Computed values

- reaction Ir(EtCp)(chd)* → Ir(cyclo[C(CH2CH2)CHCHCHCH])(chd)* + H* on Ir(100), chd: 1,3-cyclohexadiene: optB88-vdW//rev-vdW-DF2 (remark: the same calculation in rev-vdW-DF2 missed its lab check; an adsorbed state has a lower form, perhaps behind a barrier) transition-state energy relative to the adsorbed reactant 0.80 eV
- the gas-phase dissociative electron attachment e⁻ + AsH2(NiPr2) → AsH2 + NiPr2⁻: PBE0-D3(BJ)//ωB97X-D3(BJ) (remark: not checked against measurements) thermodynamic threshold energy at 0 K 1.45 eV